DFT results

Crystal, Symmetry, System, Functional, Surface energy per unit area [J m-2]
monoclinic Bi10Cu12GdS36ScSr12, "Pm, No. 6", (111) facet, r²SCAN, 0.54
LaWB4, Pbam, (211) surface, r2SCAN+rVV10, 2.52
tetragonal Al2CTe, "I-42d, No. 122", (103) facet, r²SCAN, 1.12
W4Ni2Rh3Ir7, Pm, "(101) surface, no spin", r²SCAN, 3.17